PBE run on B2 RuNb (remark: doubtful: it includes the strain energy of another functional's geometry) finished: energy of formation = -0.16 eV per atom
PBEsol run on GaOs2P in P2_1, monoclinic (remark: doubtful: the gap is so narrow that the bands may be inverted) finished: hole mass (harmonic mean over directions) = 0.629 m_e
rev-vdW-DF2 run on WTiS3Se in P3m1, trigonal finished: density = 5.902 g/cm³, mean distance to the nearest neighbour = 2.443 Å, lattice constant a = 3.272 Å, lattice constant c = 24.70 Å, mean distance from the W site to its 6 nearest neighbours = 2.463 Å
PBEsol run on Al3Ru2Ti3 in Pmm2, orthorhombic finished: density of states within about 0.2 eV of the Fermi level = 0.840 states/eV per atom, spin polarisation near the Fermi level = -2.12 %
PBEsol run on ZrTiH2 in Pmmm finished: volume = 11.2 Å³ per atom
LDA run on anatase-type ZrO2 finished: static permittivity = 14.8 [measured: ZrO2 (phase not stated): static permittivity = 25 (gate dielectric)]
PBE+D3 run on PbHgF6 in P4/mmm, tetragonal (remark: doubtful: it includes the strain energy of another functional's geometry) finished: energy of formation = -1.65 eV per atom
LDA run on K2Na2PBr in P4mm (remark: without LO-TO splitting) finished: top optical phonon = 265 cm⁻¹
SevenNet-0 (machine-learned potential) run on PtFeMn in P3m1, trigonal (remark: not the ground state) finished: bulk modulus = 250 GPa
PBE run on W6YP4Cl4 in P-1, triclinic, -2.4% [010] uniaxial strain finished: density of states within about 0.4 eV of the Fermi level = 0.260 states/eV per atom, energy relative to the unstrained cell = 5.237 meV/atom, uniaxial stress, positive in tension = -3.723 GPa
PBEsol run on MoHfN2 in C2/m, monoclinic finished: density of states within about 0.4 eV of the Fermi level = 0.338 states/eV per atom
PBE+U run on TlFeLaO4 in Cmme, orthorhombic finished: volume = 14.2 Å³ per atom